BaSrPt2Sb6 [Amm2] was studied in r2SCAN (remark: doubtful: it includes the strain energy of another functional's geometry), where its formation enthalpy equals -0.6 eV/atom.
Within PBE, Zr2HfTiO8 [Immm] is found to have a formation enthalpy of -3.3 eV/atom.